According to r2SCAN+rVV10 with HSE06 band edges, a ruthenium dopant on a molybdenum site (RuMo) in 3R-molybdenum(IV) sulfide (remark: a lower state may be missing) has a lowest stable charge of -1 e.
At the HSE06 level, interstitial arsenic (As_i) in 2H-tungsten diselenide (remark: a lower state may be missing; this method missed its lab check) shows a lowest stable charge of -1 e.